| formula | system | method | remark | EA (bulk band edge, positive polar face) [eV] | bulk-based EA of the negatively polarized surface [eV] |
|---|---|---|---|---|---|
| slab model of the orthorhombic Pca21 ZrO2 (001) surface (free-standing, 6 cation layers) | polar c axis, F⁻ adsorption on the positive face and F-for-O substitution on the negative face, 1 of each per 27 Å² surface cell | r²SCAN+rVV10 | not checked against measurements; the k-mesh can miss a band edge | 2.22 | 3.29 |